Computed values

1. MgCd2ZnO4 (space group Cm), -2.25% uniaxial strain along [100]: B3LYP computed band gap 2.30 eV
2. ZnCdS2 (space group P3m1), (0001) in-plane biaxial strain of -3%: DFT-PBE computed band gap 1.17 eV
3. GeSi4C (space group P3m1), +2% biaxial strain in the (0001) plane: GFN1-xTB (tight binding) computed band gap 0.00 eV
4. WMo2 (space group P-3m1), +3.6% biaxial strain in the (0001) plane: DFT-PBEsol computed band gap 0.00 eV